Calculated properties

When Ba on Hf's site in monoclinic HfO2 in P21/c is calculated with r2SCAN with HSE06 band edges + a polaron self-interaction correction (remark: the host's gap may be too narrow; the carriers probably lie mostly on the host's atoms), the transition level above valence band (-1/-2) is 1.80 eV and the transition level below conduction band (-1/-2) is 3.89 eV.
When polar orthorhombic (Pca21) HfO$_2$ with Gd on 3.12% of the cation sites and Nb on 3.12% of the cation sites (stress-free, one quasi-random Hf30GdNbO64 cell, single domain, axis 1 the long one and 3 along the polarization as counted from fluorite) is calculated with DFT-HSE06 (remark: not checked against measurements), the elastic constant C11 is 359 GPa, the elastic constant C22 is 415 GPa, the elastic constant C33 is 405 GPa, the elastic constant C23 is 131 GPa, the elastic constant C13 is 101 GPa and the elastic constant C12 is 137 GPa.